At the r2SCAN meta-GGA level, Au3Pd in I4/mmm, no. 139 shows a shear modulus of 29 GPa and a Young's modulus of 81 GPa.
According to r2SCAN+U, V6CoBa7O21Cl4 in Cmcm, no. 63 has a bulk modulus of 64 GPa.